DFT results

- Ag2PbSTe2 (Cmc21): LDA energy of formation 0.02 eV per atom
- BaTa₂O₆ (C2/m, no. 12): r2SCAN+rVV10 calculated band gap 4.49 eV [experiment: BaTa2O6 (orthorhombic): band gap = 4.1 eV]
- La4Mg3Ga (R-3m), at 3 GPa: LDA volume 25.8 Å³ per atom
- ordered ZnS₀.₅Se₀.₅ (I4̄2d, no. 122), biaxially strained by +1% in the (110) plane, cell otherwise fixed: PBEsol (remark: without LO-TO splitting) top optical phonon 304 cm⁻¹
- Sr₂PtPd₃ (R3̄m, no. 166): PBEsol+SOC calculated band gap 0.00 eV
- Hf₄BN₃ (Pm3̄m, no. 221): HSE06 (remark: without LO-TO splitting) top optical phonon 639 cm⁻¹
- CsNaK₂I₄ (P2/m, no. 10): HSE06 density 3.301 g/cm³, mean distance to the nearest neighbour 3.515 Å, lattice constant a 8.767 Å, lattice constant b 5.082 Å, lattice constant c 8.872 Å, β of the conventional cell 109.3 °
- Sc2SiGeSe6 (R3): LDA lowest optical phonon at the zone centre (negative if imaginary) 75.74 cm⁻¹
- Y₂Si₃N₆ (C2/m, no. 12): PBEsol static permittivity 28.3
- In₂Ga₂AlAs₅ (R3m, no. 160): r2SCAN density 5.113 g/cm³, mean distance to the nearest neighbour 2.488 Å, lattice constant a 4.133 Å, lattice constant c 50.75 Å, mean distance from the As site to its 4 nearest neighbours 2.535 Å
- PtCu₄ (I4/m, no. 87): LDA volume 11.7 Å³ per atom
- VPbO₂ (R3̄m, no. 166), [112̄0] axis strained uniaxially by +2%: HSE06 net moment 0.49 μB per atom
- SnSi3Ge4 (P3m1): r2SCAN lowest optical phonon at the zone centre (negative if imaginary) 49.25 cm⁻¹
- Si5C (P-6m2): MEAM (force field) lowest optical phonon at the zone centre (negative if imaginary) -63.38 cm⁻¹
- SnPbSi₂O₈ (Cmm2, no. 35): PBEsol volume 10.3 Å³ per atom
- In₂GaP₃ (I4̄m2, no. 119), biaxial ε_∥ = -1.5%, (001) plane: PET-OMAD-S (machine-learned potential) energy relative to the unstrained cell 3.241 meV/atom, mean in-plane stress, positive in tension -1.473 GPa